{"formula": "Ti/1T-TiS2 monolayer with one upper-face S monovacancy (one Ti atom, no substrate)", "xc": "r2SCAN+rVV10", "remark": "this method missed its lab check; a lower state that displaces an atom of the sheet isn't counted", "adsorption energy at the most stable site, relative to the isolated atom (positive = bound) [eV]": 4.99, "energy at the most stable site relative to bulk Ti [eV]": -0.12, "energy relative to an adatom on the pristine sheet at its deepest site [eV]": 0.46}
{"formula": "one Li atom on free-standing monolayer GaS with one S vacancy in the upper face", "xc": "r2SCAN+rVV10", "remark": "this method missed its lab check; a site away from the opening is lower", "adsorption energy at the most stable site, relative to the isolated atom (positive = bound) [eV]": 2.27, "energy at the most stable site relative to bulk Li [eV]": -0.65, "energy relative to an adatom on the pristine sheet at its deepest site [eV]": -1.08}
{"formula": "one Ca atom on a perfect, vacancy-free 1H-WS2 ML sheet (freestanding)", "xc": "r2SCAN+rVV10", "remark": "this method missed its lab check", "adsorption energy at the most stable site, relative to the isolated atom (positive = bound) [eV]": 1.22, "energy at the top of the pass-through barrier, relative to the atom far from the sheet [eV]": 6.12, "energy at the most stable site relative to bulk Ca [eV]": 1.02, "transition-state energy for passing through the sheet, relative to bulk Ca [eV]": 8.36}
{"formula": "Zn adatom on a free-standing 1H-MoSe2 monolayer with two neighbouring V_Se2 column vacancies, top and bottom Se missing in each", "xc": "rev-vdW-DF2 on r2SCAN+rVV10 geometries", "remark": "the same calculation in r2SCAN+rVV10 missed its lab check", "adsorption energy at the most stable site, relative to the isolated atom (positive = bound) [eV]": 1.31, "energy at the top of the pass-through barrier, relative to the atom far from the sheet [eV]": -0.74, "energy relative to an adatom on the pristine sheet at its deepest site [eV]": -1.16, "ΔE_TS for passing through the sheet (ref. adatom on pristine sheet) [eV]": -0.59}
{"formula": "K adatom on free-standing O-doped 1H-MoTe2 monolayer (one upper-face Te replaced by O)", "xc": "RPBE on r2SCAN+rVV10 geometries", "remark": "the same calculation in r2SCAN+rVV10 missed its lab check", "adsorption energy at the most stable site, relative to the isolated atom (positive = bound) [eV]": 1.49, "energy at the top of the pass-through barrier, relative to the atom far from the sheet [eV]": 3.62, "energy relative to an adatom on the pristine sheet at its deepest site [eV]": -0.67, "ΔE_TS for passing through the sheet (ref. adatom on pristine sheet) [eV]": 4.44}
{"formula": "one Ga atom on free-standing graphene with a divacancy whose 4 rim atoms are replaced by N and O in turn", "xc": "RPBE on r2SCAN+rVV10 geometries", "remark": "the same calculation in r2SCAN+rVV10 missed its lab check", "adsorption energy at the most stable site, relative to the isolated atom (positive = bound) [eV]": 1.87, "energy at the top of the pass-through barrier, relative to the atom far from the sheet [eV]": 0.49, "energy relative to an adatom on the pristine sheet at its deepest site [eV]": -1.39, "ΔE_TS for passing through the sheet (ref. adatom on pristine sheet) [eV]": 0.97}
{"formula": "Cu", "sg": "Fm-3m", "case": "H-P pair (interstitial H and P on Cu's site), 108-site supercell, 4.01 Å apart, sharing 1 host neighbour, H beside 6 Cu", "xc": "RPBE on rescaled r2SCAN geometries", "remark": "not checked against measurements", "pair binding energy (positive when binding is favorable) [eV]": -0.007}
{"formula": "Pt adatom on a free-standing 1T-ZrS2 monolayer with a nearest-neighbour S divacancy across the layer, one vacancy in the top and one in the bottom face", "xc": "r2SCAN+rVV10", "remark": "this method missed its lab check; the empty opening is metastable", "adsorption energy at the most stable site, relative to the isolated atom (positive = bound) [eV]": 7.07, "energy at the top of the pass-through barrier, relative to the atom far from the sheet [eV]": -5.90, "energy at the most stable site relative to bulk Pt [eV]": -0.96, "transition-state energy for passing through the sheet, relative to bulk Pt [eV]": 0.21, "energy relative to an adatom on the pristine sheet at its deepest site [eV]": -2.09, "ΔE_TS for passing through the sheet (ref. adatom on pristine sheet) [eV]": -0.92}
{"formula": "one Zn atom on free-standing monolayer 1H-MoS2 with one S vacancy in the upper face", "xc": "HSE06+rVV10 on r2SCAN+rVV10 geometries", "remark": "the same calculation in r2SCAN+rVV10 missed its lab check", "adsorption energy at the most stable site, relative to the isolated atom (positive = bound) [eV]": 1.36, "energy at the top of the pass-through barrier, relative to the atom far from the sheet [eV]": 3.70, "energy relative to an adatom on the pristine sheet at its deepest site [eV]": -1.15, "ΔE_TS for passing through the sheet (ref. adatom on pristine sheet) [eV]": 3.91}
{"formula": "one lead atom on free-standing monolayer 1H-TaS2 with one tantalum vacancy", "xc": "RPBE on rev-vdW-DF2 geometries", "remark": "the same calculation in r2SCAN+rVV10 missed its lab check", "adsorption energy at the most stable site, relative to the isolated atom (positive = bound) [eV]": 4.03, "energy at the top of the pass-through barrier, relative to the atom far from the sheet [eV]": -2.90, "energy relative to an adatom on the pristine sheet at its deepest site [eV]": -1.03, "ΔE_TS for passing through the sheet (ref. adatom on pristine sheet) [eV]": 0.10}
{"formula": "single Al atom on suspended 1H-MoS2 monolayer with a 21.8° 5-7 tilt grain boundary having Mo-Mo bonds", "xc": "rev-vdW-DF2 on r2SCAN+rVV10 geometries", "remark": "the same calculation in r2SCAN+rVV10 missed its lab check", "adsorption energy at the most stable site, relative to the isolated atom (positive = bound) [eV]": 3.50, "energy relative to an adatom on the pristine sheet at its deepest site [eV]": -2.00}
{"formula": "Y single atom on freestanding graphene with a V_6 hole (one C6 ring removed) edged by 6 substitutional O atoms", "xc": "r2SCAN+rVV10", "remark": "this method missed its lab check", "adsorption energy at the most stable site, relative to the isolated atom (positive = bound) [eV]": 2.56, "energy at the most stable site relative to bulk Y [eV]": 1.77, "energy relative to an adatom on the pristine sheet at its deepest site [eV]": -0.82}
{"formula": "one Bi atom on free-standing pristine monolayer 1T-PtS2", "xc": "HSE06+rVV10 on r2SCAN+rVV10 geometries", "remark": "the same calculation in r2SCAN+rVV10 missed its lab check; may not be converged", "adsorption energy at the most stable site, relative to the isolated atom (positive = bound) [eV]": 0.89, "energy at the top of the pass-through barrier, relative to the atom far from the sheet [eV]": 2.25}
{"formula": "one Ni atom on a perfect, vacancy-free 1H-NbS2 ML sheet (freestanding)", "xc": "RPBE on rev-vdW-DF2 geometries", "remark": "the same calculation in r2SCAN+rVV10 missed its lab check", "adsorption energy at the most stable site, relative to the isolated atom (positive = bound) [eV]": 3.72, "energy at the top of the pass-through barrier, relative to the atom far from the sheet [eV]": -1.31}
{"formula": "Cu single atom on freestanding graphene with a V_6 hole (one C6 ring removed) edged by 6 substitutional N atoms", "xc": "HSE06+rVV10 on r2SCAN+rVV10 geometries", "remark": "the same calculation in r2SCAN+rVV10 missed its lab check", "adsorption energy at the most stable site, relative to the isolated atom (positive = bound) [eV]": 3.32, "energy relative to an adatom on the pristine sheet at its deepest site [eV]": -3.07}
{"formula": "Co single atom on freestanding graphene with a V_6 hole (one C6 ring removed) edged by 6 substitutional O atoms", "xc": "HSE06+rVV10 on r2SCAN+rVV10 geometries", "remark": "the same calculation in r2SCAN+rVV10 missed its lab check", "adsorption energy at the most stable site, relative to the isolated atom (positive = bound) [eV]": 0.73, "energy at the top of the pass-through barrier, relative to the atom far from the sheet [eV]": 0.68, "energy relative to an adatom on the pristine sheet at its deepest site [eV]": -0.45, "ΔE_TS for passing through the sheet (ref. adatom on pristine sheet) [eV]": 0.95}